DFT results

Crystal, Symmetry, System, Theory, Remark, Result
rhombohedral indium gallium zinc oxide (ZnInGaO₄), "R3m, rhombohedral", "substitutional Pt on the Ga site, ordered model, q = -1, Pt relaxed off-site, without phonon–carrier scattering, n_def = 1×10²⁰ cm⁻³", HSE06 (partly with r2SCAN force constants) + T-matrix and Boltzmann transport, "the same calculation in r2SCAN missed its lab check on dopants that give free carriers; the defect's scattering is probably a little low; the real, disordered material conducts heat much less well", κ_lat perpendicular to c at 300 K 19.3 W/(m K); lattice thermal conductivity along the c axis at 300 K 14.3 W/(m K)
zinc-blende ZnSe, F-43m, "Ga on Zn's site, charge +1, no free-carrier scattering, 1e20 defects/cm³", HSE06 (partly with r2SCAN force constants) + T-matrix and Boltzmann transport, the same calculation in r2SCAN missed its lab check on dopants that give free carriers; the defect's scattering is probably a little low, LTC at 300 K with a 20 nm boundary MFP 3.90 W/(m K); LTC at 300 K with a 100 nm boundary MFP 7.76 W/(m K); LTC at 300 K with a 1000 nm boundary MFP 12.9 W/(m K)